Simulation summary

Task: estimate the HSE06 on r2SCAN geometries result for the recoil ejection of F from the surface of fluorinated α-Al2O3(0001), with 15.3 bridging F per nm², then modified (O replaced by 2 F: 0.7 per nm²) (F recoil perpendicular to and away from the surface, outermost site, 1 F–Al surface bond, cell area 1.37 nm², 0 K) (remark: not checked against measurements).
Answer: energy cost of removing a neutral fluorine atom with all atomic positions fixed 6.86 eV

Q: What does r2SCAN+rVV10//rev-vdW-DF2 give for the reaction Zr(cyclo[CCHCHCHCH])(CH3)2(Cp)* → Zr(CH3)2(Cp)* + cyclo[CCHCHCHCH]* on Si-terminated ZrSi2(021) (axes c < a < b) (remark: the same calculation in rev-vdW-DF2 missed its lab check; the path may rise further; only an estimate, as no saddle converged)?
A: The transition-state energy relative to the adsorbed reactant is 1.48 eV.

Task: estimate the rev-vdW-DF2 result for an ordered monolayer of the thiol C8H18S (R-SH → RS* + H*, R = octyl, H* on a surface anion) on bare Ga2O3(010) in its β phase (coverage 2.91 molecules nm⁻², 2 per surface cell) (remark: this kind of calculation missed its lab check).
Answer: molecular layer thickness, taken as the vertical distance from the uncoated surface's top atom to the layer's top atom, H not counted 7.4 Å

Task: estimate the r2SCAN+rVV10//rev-vdW-DF2 result for the reaction Mo(cyclo[C(CH2)CHCHCHCHCH])(PhMe)* → Mo(PhMe)* + cyclo[C(CH2)CHCHCHCHCH]* on Mo(110) precovered with 9.1 O per nm² (slab area 1.75 × 10⁻¹⁴ cm² per cell) (remark: the same calculation in rev-vdW-DF2 missed its lab check on clean surfaces' barriers; the saddle has no imaginary mode on a rigid slab; the clean surface was searched harder than the layer; the saddle is mainly another motion than the bond's breaking; it binds differently on the clean surface; the clean surface's cell may differ in width).
Answer: transition-state destabilisation relative to the clean surface, both energies referenced to the gas (positive = less stable) 2.29 eV